We ran LC-ωPBE-D3(BJ)/SMD//B3LYP-D4 with no outer waters on the aqueous half-reaction [Sn(OH)3(H2O)3]⁺ + 2 H⁺ + 2 e⁻ ⇌ [Sn(OH)(H2O)3]⁺ + 2 H2O (remark: the same calculation in ωB97M-V/SMD missed its lab check; the method's mean absolute error on like measurements is 0.44 V) and found that its standard reduction potential vs SHE is 0.29 V.
We ran PBE0-D3(BJ)/SMD//B3LYP-D4 with 12 explicit outer waters on the aqueous half-reaction [RuF3(OH)2(H2O)]⁻ + e⁻ ⇌ [RuF3(OH)2(H2O)]²⁻ (remark: the method's mean absolute error on like measurements is 0.19 V) and found that its standard reduction potential vs SHE is 0.17 V.
We ran LC-ωPBE-D3(BJ)/SMD//B3LYP-D4 with no outer waters and a literature proton hydration energy on the aqueous half-reaction [Co(C2H7NO)(H2O)4]³⁺ + e⁻ ⇌ [Co(C2H7NO)(H2O)4]²⁺ (ligand, in any protonation state: ethanolamine) (remark: the same calculation in ωB97M-V/SMD missed its lab check; the method's mean absolute error on like measurements is 0.44 V) and found that its standard reduction potential vs SHE is 2.16 V.
We ran PBE0-D3(BJ)/SMD//B3LYP-D4 with 12 explicit outer waters on the aqueous half-reaction [Fe(C5H7O2)(H2O)4]²⁺ + e⁻ ⇌ [Fe(C5H7O2)(H2O)4]⁺ (ligand, in any protonation state: acetylacetonate) (remark: the method's mean absolute error on like measurements is 0.19 V) and found that its standard reduction potential vs SHE is 0.62 V.
We ran LC-ωPBE-D3(BJ)/SMD//B3LYP-D4 with no outer waters on the aqueous half-reaction [SnF2(OH)4]²⁻ + 2 H⁺ + 2 e⁻ ⇌ [SnF2(OH)2]²⁻ + 2 H2O (remark: the same calculation in ωB97M-V/SMD missed its lab check; the method's mean absolute error on like measurements is 0.44 V) and found that its standard reduction potential vs SHE is -0.17 V.
When the aqueous half-reaction [PtCl3(OH)(H2O)2] + 2 e⁻ ⇌ [PtCl3(OH)]²⁻ + 2 H2O is calculated with r²SCAN-D4/SMD//B3LYP-D4 with 12 explicit outer waters (remark: the method's mean absolute error on like measurements is 0.30 V), the standard reduction potential vs SHE is 0.63 V.
When the aqueous half-reaction [Mn(HO2)2(H2O2)(OH)(H2O)2] + e⁻ ⇌ [Mn(HO2)3(H2O)3]⁻ (ligand, in any protonation state: peroxide) is calculated with r²SCAN-D4/SMD//B3LYP-D4 with no outer waters and a literature proton hydration energy (remark: the same calculation in ωB97M-V/SMD missed its lab check; the method's mean absolute error on like measurements is 0.26 V), the standard reduction potential vs SHE is -0.78 V.
When the aqueous half-reaction [MoOF2(OH)(H2O)2] + e⁻ ⇌ [MoF2(OH)3(H2O)]⁻ is calculated with ωB97M-V/SMD//B3LYP-D4 with no outer waters and a literature proton hydration energy (remark: this method missed its lab check; the method's mean absolute error on like measurements is 0.49 V; a structure keeps a stray imaginary mode), the standard reduction potential vs SHE is -0.35 V.
We ran ωB97M-V/SMD//B3LYP-D4 with no outer waters and a literature proton hydration energy on the aqueous half-reaction [Ru(NH3)(H2O)5]³⁺ + e⁻ ⇌ [Ru(NH3)(H2O)5]²⁺ (remark: this method missed its lab check; the method's mean absolute error on like measurements is 0.49 V) and found that its standard reduction potential vs SHE is 0.99 V.
We ran r²SCAN-D4/SMD//B3LYP-D4 with 12 explicit outer waters on the aqueous half-reaction [SeO2(OH)2] + 2 H⁺ + 2 e⁻ ⇌ [SeO(OH)2] + H2O (remark: the method's mean absolute error on like measurements is 0.30 V; a structure keeps a stray imaginary mode; a species often fell apart among outer waters) and found that its standard reduction potential vs SHE is 0.96 V.
When the aqueous half-reaction [Co(C4H4O6)(H2O)4]⁺ + e⁻ ⇌ [Co(C4H4O6)(H2O)3] + H2O (ligand, in any protonation state: L-tartrate) is calculated with r²SCAN-D4/SMD//B3LYP-D4 with 12 explicit outer waters (remark: the method's mean absolute error on like measurements is 0.30 V), the standard reduction potential vs SHE is 0.73 V.
We ran ωB97M-V/SMD//B3LYP-D4 with 12 explicit outer waters on the aqueous half-reaction [PtCl3(OH)2(H2O)]⁻ + 2 H⁺ + 2 e⁻ ⇌ [PtCl3(H2O)]⁻ + 2 H2O (remark: the method's mean absolute error on like measurements is 0.19 V; a species may have a lower form) and found that its standard reduction potential vs SHE is 1.20 V.